Computed values

Formula & Symmetry & System & Functional & Remark & Electron affinity χ [eV] \\
\hline
BeZnS₂ (100) surface & Pna2₁, no. 33 & 6.2 Å film & WC & - & 3.16 \\
Bi₂Te₂Se (010) surface & P2₁/m, no. 11 & 10.8 Å film & GGA-PBEsol & doubtful: the cell's symmetry or starting geometry may have kept it from a lower structure & 4.85 \\
Cs₂BaCd₂Se₄ (010) surface & C2/m, no. 12 & 8.9 Å film & HLE16 & - & 2.81 \\
NpSeO5 & - & Sc substituting for Np in a sheet, 1 in 4 & HSE & - & 6.08 \\
SiSe & Cmc2₁, no. 36 & two-dimensional structure, 3 layers & rVV10 & - & 4.25 \\
Zn2HfO4 & Pbam & (010) surface, 9.6 Å film & GGA-PBEsol & - & 3.26 \\
Hf₄ZrS₈Te₂ & - & neutral vacant sulfur site (VS) (site 2 of 4) in a sheet, 30-atom cell & r²SCAN & - & 4.74 \\
Mg₂SnSiP₄ (100) surface & I4̄, no. 82 & 8.7 Å film & HSE & - & 3.69 \\
OsBiSe (010) surface & P2₁/c, no. 14 & 12.8 Å film & GGA-PBEsol & - & 4.44 \\
KCuTe (112̄0) surface & P6₃/mmc, no. 194 & 11.0 Å film & HSE & - & 2.31 \\
Ag₂GeS₃ (100) surface & Imm2, no. 44 & 5.7 Å film & GGA-PBEsol & - & 4.67 \\
BaAg₂SiSe₂Te₂ (100) surface & C2, no. 5 & 3.7 Å film & vdW-DF-cx & - & 3.17 \\
CaTiF₆ & - & film, in (001) orientation,, about 8 Å thick & rev-vdW-DF2 & - & 4.89 \\
CaHfO₃ (112̄0) surface & R3̄, no. 148 & 5.5 Å film & HSE & - & 1.78 \\
ordered Ga₀.₅Al₀.₅Bi (112̄0) surface & R3m, no. 160 & 11.2 Å film & LDA & - & 4.17 \\
Li₂O (101) surface & P4₂/mnm, no. 136 & 10.0 Å film & sX-LDA & - & 1.10 \\
HfVO4 & P21/c & (010) surface, 7.7 Å film & HISS & - & 5.48 \\
ordered PbSe₀.₅Te₀.₅ (100) surface & Pmmn, no. 59 & 8.8 Å film & HSE12 & - & 3.53 \\
ScInGa₂N₄ (010) surface & C2/m, no. 12 & 7.8 Å film & HSE03 & - & 4.41 \\
PH₄I & P4/nmm, no. 129 & two-dimensional structure, 2 layers & TASK & - & 2.42 \\
CsNa₂Bi (0001) surface & P3̄m1, no. 164 & 11.4 Å film & r²SCAN & - & 1.14 \\
ordered Ge₀.₅Si₀.₅O₂ (010) surface & Cmmm, no. 65 & 6.1 Å film & GGA-PBEsol & - & 5.50 \\
Zr₂N₂O (101) surface & I4/mmm, no. 139 & 11.3 Å film & LDA & - & 3.40 \\
vacancy-ordered double perovskite Rb₂ZrCl₆ (111) surface & - & 5.8 Å film & LDA & - & 3.49 \\